PET-OMat-S (machine-learned potential) gives Fe1 Mo1 Sn1 in P6_3/mmc a formation enthalpy of 0.25 eV per atom.